Computed values

1. zinc-blende Ge₀.₅Si₀.₅ (#216), point defect Cᵢ, ordered model, q = +1, S = 1/2, without phonon-carrier scattering: r2SCAN + T-matrix and Boltzmann transport (remark: this method missed its lab check on dopants that give free carriers; leaves out scattering by the defect's spin or reorientation; the real, disordered material conducts heat much less well) defect concentration at which κ_latt(300 K) is 10% below its defect-free value 2.1e+18 per cm³, defect concentration at which κ_latt(300 K) is 50% below its defect-free value 4e+19 per cm³
2. monoclinic HfO2 (P21/c), Ba on Hf's site next to a vacancy of O, on the O site with 3 Hf neighbours at a mean 2.08 Å, net spin 0 μB at charge 0 and 1 μB at charge -1: HISS (remark: such values missed their lab check) vertical optical ionization energy, electron to the conduction band, initial charge state -1 2.64 eV
3. zinc-blende ZnS (F-43m), Co on Zn's site, net spin 3 μB at charge 0 and 2 μB at charge -1: HSE06 (remark: such energies were too low in their lab check) vertical emission energy for recombination of a conduction band electron with the defect in charge state 0 0.09 eV, vertical optical ionization energy, electron to the conduction band, initial charge state -1 0.63 eV, vertical PL energy, valence band hole captured by the defect at q = -1 2.75 eV, optical ionization energy (vertical) for hole detrapping from charge 0 3.29 eV
4. β-Ga2O3 (C2/m), Ca on Ga's site next to Fe on Ga's site, charge -1, spin 5/2, on the Ga site with 6 O at a mean 2.00 Å and the Ga site with 6 O at a mean 2.00 Å, about C1 symmetry, nucleus: Ga with 4 O at 1.80 to 1.86 Å, 3.33 Å from the atom with the most spin: PBEsol on HSE06 geometries (remark: the isotropic part lacks core polarization) A_iso(⁶⁹Ga) 19.9 MHz, ⁶⁹Ga anisotropic hyperfine parameter b (A∥ = a + 2b) 1.42 MHz
5. amorphous gallium-zinc oxide (1:1 Ga:Zn), H on metal at an O vacancy holding two H (charge 0): r2SCAN (remark: such values missed their lab check, which had only other elements; a learned potential made the glass; some sites include a lasting rearrangement of the glass) unsigned quadrupolar coupling C_Q of the ²H nucleus, average of 16 sites 0.071 MHz, ²H nuclear quadrupole coupling constant C_Q (absolute value, minimum over 16 sites) 0.037 MHz, upper end of the range of ²H C_Q magnitudes at 16 sites 0.101 MHz, ²H NQCC (C_Q) magnitude scatter (1σ, N = 16 sites) 0.019 MHz
6. the reaction SiH3CH3* → CH3* + SiH3* on Ni/Si-terminated NiSi(111) precovered with 0.6 iPr-dad per nm², 1.54 nm² cell, iPr-dad: 1,4-diisopropyl-1,4-diazabutadiene: optB88-vdW//rev-vdW-DF2 (remark: the same calculation in rev-vdW-DF2 missed its lab check on clean surfaces' barriers; an adsorbed state may be short-lived; a lower path, on which other bonds change too, may exist) activation barrier relative to the adsorbed reactant 1.77 eV
7. a-In–Ga–Zn–O with cation ratio In:Ga:Zn = 2:1:2, In atom (bonded to 5 O; 3.86 Å from the defect) at interstitial H (charge -1; as a hydroxyl; nearest metals Ga at 2.3 Å, Ga at 2.5 Å, Ga at 2.6 Å, Zn at 2.6 Å and In at 2.6 Å): r2SCAN (remark: such values missed their lab check, which had only other elements; a learned potential made the glass; metals trap two of the electrons, and in HSE06 such forms are almost never as stable as charge +1; includes a lasting rearrangement of the glass; the sign means little, as η is near 1) QCC C_Q for In-115 -163 MHz, quadrupole asymmetry parameter η 0.91
8. fcc nickel, vacancy-assisted diffusion of substitutional Sn on Ni sites, path: the lowest for long-range travel: PBEsol activation barrier for hopping 1.35 eV
9. bare Ru(0001), ordered monolayer of the amine C18H39N (R-NH2 → RNH2*, R = octadecyl), 3.97 molecules per nm², 1 per cell: optB88-vdW on rev-vdW-DF2 geometries (remark: this kind of calculation missed its lab check; such changes were mostly too negative; noisy by about 0.05 eV) work function change upon coating -2.76 eV
10. ferroelectric orthorhombic HfO₂ (space group Pca21) with 3.12% of the anion sites occupied by N and 3.12% by H, free of stress, Hf₃₂O₆₀N₂H₂ per cell, coherent 180° polarization switching through the tetragonal (t) phase: HSE06 on r2SCAN+rVV10 geometries (remark: not checked against measurements) activation barrier for ferroelectric switching 74.8 meV per formula unit
11. amorphous indium-gallium oxide (1:1 In:Ga), O atom (bonded to 1 In and 3 Ga; 3.93 Å from the defect) at interstitial H (charge +1; as a hydroxyl; nearest metals Ga at 2.5 Å, In at 2.6 Å, Ga at 2.6 Å, Ga at 2.7 Å and In at 2.8 Å): r2SCAN (remark: such values missed their lab check; a learned potential made the glass; includes a lasting rearrangement of the glass) ¹⁷O quadrupolar coupling constant C_Q 2.94 MHz, quadrupole asymmetry parameter η 0.49
12. the reaction WO(CH3)Cl3* + H* → WOCl3* + CH4* on W(110): r2SCAN+rVV10//rev-vdW-DF2 (remark: the same calculation in rev-vdW-DF2 missed its lab check; the barrier may be far too high, as the path may not begin at the reactant's lowest pose) activation energy Ea (reference: reactants adsorbed separately) 1.41 eV
13. hafnium diboride (#191), point defect Ca_Hf, chemical potentials bounded by the elemental phases or spontaneous vacancy formation, competing compounds not considered: RPBE on r2SCAN geometries (remark: not checked against measurements; may not be converged with the cell's size) solution energy of Ca under Hf-rich conditions, relative to bulk Ca 2.54 eV, solution energy of Ca under B-rich conditions, relative to bulk Ca -0.40 eV
14. Zn on Hf's site near the interface of amorphous HfO2 on amorphous InGa3Zn2O8, 0.9 Å into the amorphous HfO2 from interface 2, at a site bonded to 6 O: HISS (remark: one site in one model; a metastable level in HSE06; the glass itself may hold the carrier; includes a wider rearrangement of the stack; involves a charge at which the stack's own anions bond to each other; not converged with the cell's size; the same calculation in HSE06 missed its lab check) thermodynamic charge-state transition energy (+1/0) measured from the valence band top of amorphous InGa₃Zn₂O₈ 0.74 eV
15. Sb substituting for Si at the coincidence interface of tetragonal MoSi2(110) with Ta-terminated WC-type TaN(0001), one solute atom per 0.71 nm², matched at 4:9 surface cells, rotated by 0.1°, TaN strained by 2.8% and 2.5%: r2SCAN (remark: not checked against measurements; an idealized interface, with no sites tried inside the TaN) energy change on moving the solute from a substitutional site in bulk MoSi₂ to the most stable segregation site -0.25 eV
16. NiAl (Pm-3m), kink in the step along [1-11] on the (110) surface, unreconstructed, from the vicinal (6 5 -2) surface with kinks 8.3 Å apart and terraces 7.7 Å wide, the sort of kink that has 0.5 fewer Al atoms than the crystal and its terraces would have, for the Ni atom with 13 neighbours within 2.98 Å: PBEsol outward displacement from the bulk position normal to the vicinal surface 0.08 Å, mean signed deviation of bond lengths from their bulk values 0.2 %, centre of gravity of the occupied d states referenced to the Fermi energy -2.09 eV
17. amorphous In-Ga-Zn oxide (In:Ga:Zn = 1:4:1), Ga atom (bonded to 4 O; 3.98 Å from the defect) at interstitial H (charge +1; as a hydroxyl; nearest metals Zn at 2.5 Å, Ga at 2.5 Å, Ga at 2.6 Å, Zn at 2.6 Å and Ga at 2.7 Å): r2SCAN (remark: not checked against measurements; a learned potential made the glass; without the cell's charged background, about 0.2 eV higher per unit of positive charge; with the core hole its sign may differ) initial-state Ga 1s binding energy relative to the average for gallium in the defect-free film 0.41 eV, change in the atom's initial-state Ga 1s binding energy on introducing the defect 0.14 eV
18. amorphous In-Ga-Zn oxide (In:Ga:Zn = 1:3:2), nearest metal to an H on metal at an O vacancy holding two H (charge 0): LAK on r2SCAN geometries (remark: such values missed their lab check; a learned potential made the glass; some sites aren't minima in HSE06; some sites include a lasting rearrangement of the glass) magnitude of the ⁷¹Ga quadrupole coupling constant C_Q, averaged over 10 sites where the metal is Ga 18.6 MHz, smallest magnitude of the ⁷¹Ga quadrupole coupling constant C_Q over 10 sites where the metal is Ga 8.1 MHz, ⁷¹Ga nuclear quadrupole coupling constant C_Q (largest absolute value, 10 sites with Ga in that position) 28.3 MHz, standard deviation (1σ) of the magnitude of the ⁷¹Ga quadrupolar coupling constant C_Q over 10 sites where that atom is Ga 7.2 MHz
19. zinc blende AlN co-doped with 4.17% In and 4.17% Gd on the cation sites, cell and ions relaxed to zero stress, single Al₄₄In₂Gd₂N₄₈ SQS cell: r2SCAN+rVV10 (remark: not checked against measurements) E − Ewz 47.9 meV per formula unit
20. ordered Mg₀.₇₅Cd₀.₂₅Te (#215), point defect B_Te, ordered phase of the alloy: r2SCAN+rVV10 with HSE06 band edges (remark: spin-orbit coupling matters here, and is left out; the host's gap may be too narrow) ε(-1/-2) − Ev 2.33 eV, Ec − ε(-1/-2) 0.42 eV
21. a-In–Ga–Zn–O with cation ratio In:Ga:Zn = 2:1:3, O atom (bonded to 3 In and 1 Zn; 3.04 Å from the defect) at an O vacancy holding two H (charge 0; as two H on metals; the missing O was bonded to 2 In and 2 Zn; nearest metals In at 2.2 Å, In at 2.2 Å, Zn at 2.4 Å, Zn at 3.1 Å and Zn at 3.1 Å): r2SCAN (remark: not checked against measurements; a learned potential made the glass; with the core hole its sign may differ) initial-state O 1s binding energy relative to the average for oxygen in the defect-free film -0.11 eV, change in the atom's initial-state O 1s binding energy on introducing the defect -0.05 eV
22. OSG network (SiCOH) of composition Si₃₀C₁₀O₅₅H₃₀ with a third as many CH3 groups as silicon atoms, reaction Si-O + H2S → Si-SH + H-O of one molecule with one Si-O bond, transition state for one 1.63 Å Si–O bond chosen for a low TS energy, attacked Si bonded to 4 O, leaving O bonded to 2 Si with a bond angle of 126°: r2SCAN+rVV10 (remark: the glass is a bond-switching model) imaginary vibrational frequency with the remaining glass atoms frozen 827 1/cm, distance of the departing oxygen atom from the attacked silicon atom 1.86 Å, internuclear distance r between the attacked silicon and the sulfur of the attacking molecule 2.40 Å, distance of the transferred hydrogen atom from the molecule's sulfur atom 1.61 Å, O(leaving)–H(transferred) distance 1.23 Å
23. bcc Mo Σ19 (116)[1-10] symmetric tilt grain boundary containing Sb, areal solute density 1/0.61 nm⁻²: r2SCAN (remark: this method missed its lab check) min E_seg vs. substitutional solute in bulk Mo (E_seg < 0: segregation favored) -1.21 eV
24. pristine β-Si₃N₄(0001), C atom (bonded to 3 H and C) of intact adsorbed Pt(MeCp)Me3, surface coverage 0.67 nm⁻²: HSE06 ΔSCF on r2SCAN+rVV10 geometries (remark: its lab check passed, but had no case like this; the surface is metastable, as it has a lower form; partly dissociated, with a bond stretched by over 18%; at best metastable, as a reacted form is lower) EB(C 1s) (adsorbate-free surface E_vac = 0, calibrated to one experimental line) 291.18 eV